Simulation summary

With HSE06@PBE, we obtain for a (0001) film of SiO2 (about 13 Å thick) an ionization potential of 9.76 eV.
With PBE+D3, we obtain for tetragonal CdInGaSe4 [I-4] an electron effective mass m* of 0.12 m0.
With optB88-vdW, we obtain for the (11-20) surface plane of rhombohedral GaBP2 [R3m] (slab thickness = 3.5 Å) an ionization potential of 5.62 eV.
Calculations on the (11-20) surface plane of rhombohedral Sn2SeTe [R-3m] (slab thickness = 4.3 Å) with revPBE yield an ionization potential of 4.64 eV.